Sr3Rh2 (Cmmm) by r²SCAN → majority-minus-minority spin polarisation of the current -1 %, minimum plasma energy ħω_p over all directions 2.36 eV, plasma frequency maximized over polarization directions 3.02 eV, resistivity × mean free path (ρλ) 28.7 10⁻¹⁶ Ω m², minimum ρλ over the transport axes 20.6 10⁻¹⁶ Ω m², ρλ along the worst axis 38.8 10⁻¹⁶ Ω m²